{"compound": "rhombohedral AsRhF6", "space_group": "R-3", "method": "MS-PBEl", "energy of formation [eV/atom]": -1.64}
{"compound": "Co2Ru2Ni3", "space_group": "R3m", "method": "SevenNet-l3i5 (machine-learned potential)", "energy of formation [eV/atom]": 0.11}
{"compound": "ScPtSi", "space_group": "I41md", "method": "r2SCAN meta-GGA", "energy of formation [eV/atom]": -1.12}
{"compound": "monoclinic AlB5N3P3", "space_group": "Cm", "method": "GGA-PBEsol", "energy of formation [eV/atom]": -0.38}